Simulation summary

At the r2SCAN+rVV10 level, the reaction O-H* + HfCpCl3 → O-Hf(C5H5)Cl2* + HCl (HfCpCl3 = trichloro(cyclopentadienyl)hafnium) at a full inhibitor layer of bis(dimethylamino)dimethylsilane (bound by SiMe2(NMe2)2 + H* → SiC4H12N* + C2H7N; 2.1 per nm²), less one molecule per cell, on amorphous SiO2 with 4.1 OH per nm² (1.45 nm² cell) (remark: one patch of a glass that a learned potential made; the reference layer relaxed to a lower form; the slab has a lower form) shows a Bader charge of the reacting O atom at the transition state of -1.50 e, a Bader charge of the reacting H atom at the transition state of 0.43 e, a Bader charge of the reacting Hf atom at the transition state of 2.40 e and a Bader charge of the reacting Cl atom at the transition state of -0.47 e.

According to r2SCAN+rVV10, the reaction O-H* + MoCp2H2 → O-MoH2(C5H5)* + CpH (MoCp2H2 = bis(cyclopentadienyl)dihydridomolybdenum) at a full inhibitor layer of bis(dimethylamino)dimethylsilane (bound by SiMe2(NMe2)2 + H* → SiC4H12N* + C2H7N; 1.8 per nm²), less one molecule per cell, on a-Al2O3 with a surface OH coverage of 7.2 per nm² (surface cell area 1.11 nm²) (remark: one patch of a glass that a learned potential made; the slab has a lower form) has a Bader charge of the reacting O atom at the transition state of -1.37 e, a Bader charge of the reacting H atom at the transition state of 0.38 e, a Bader charge of the reacting Mo atom at the transition state of 1.60 e and a Bader charge of the reacting C atom at the transition state of -0.16 e.

According to r2SCAN+rVV10, the reaction O-H* + Ru(tmm)(CO)3 → O-Ru(CO)3(tmm·H)* (Ru(tmm)(CO)3 = tricarbonyl(trimethylenemethane)ruthenium) at a full inhibitor layer of bis(dimethylamino)dimethylsilane (bound by SiMe2(NMe2)2 + H* → SiC4H12N* + C2H7N; 2.0 per nm²) on amorphous TiO2 with 4.1 OH per nm² (1.46 nm² cell) (remark: an unconfirmed saddle; one patch of a glass that a learned potential made) has a Bader charge of the reacting O atom at the transition state of -1.18 e, a Bader charge of the reacting H atom at the transition state of 0.29 e, a Bader charge of the reacting Ru atom at the transition state of 0.96 e and a Bader charge of the reacting C atom at the transition state of -0.23 e.

According to r2SCAN+rVV10, the reaction [C5H6O2]H* + RuCp2 → [C5H6O2]Ru(C5H5)* + CpH (RuCp2 = bis(cyclopentadienyl)ruthenium) at a full inhibitor layer of acetylacetone (enol) (bound by Hacac → C5H7O2* + ½ H2; 2.5 per nm²) on bare Ru(0001) (1.57 nm² cell) has a Bader charge of the reacting O atom at the transition state of -1.16 e, a Bader charge of the reacting H atom at the transition state of 0.42 e, a Bader charge of the reacting Ru atom at the transition state of 0.78 e and a Bader charge of the reacting C atom at the transition state of -0.17 e.

According to r2SCAN+rVV10, the reaction O-H* + O-HfCl3* → (O)2HfCl2* + HCl (later ligand exchange; following O-H* + HfCl4 → O-HfCl3* + HCl; the grafted Hf is bonded to two O and one OH of the surface) on hydroxylated monoclinic-phase HfO2 (-111), OH site density 2.3 per nm² terminal plus 2.3 per nm² bridging (1.31 nm² supercell) has a Bader charge of the reacting O atom at the transition state of -1.26 e, a Bader charge of the reacting H atom at the transition state of 0.40 e and a Bader charge of the reacting Cl atom at the transition state of -0.37 e.